Compound  Symmetry  expt.  Method  Bulk modulus in the Reuss approximation at room temperature from the r2SCAN meta-GGA [GPa]
LiBa<sub>3</sub>Rh  P6<sub>3</sub>/mmc  -  r2SCAN+rVV10, Reuss's bound at 300 K  10
ZnNi<sub>2</sub>F<sub>6</sub>  P4<sub>2</sub>/mnm  -  r2SCAN, Reuss's bound at 300 K  117
α-alumina  R-3c  bulk modulus 257 GPa (corundum, isothermal)  r2SCAN, Reuss's bound at 300 K  246.8
LiBO<sub>2</sub> (lithium metaborate)  Pna2<sub>1</sub>  -  r2SCAN, Reuss's bound at 300 K  159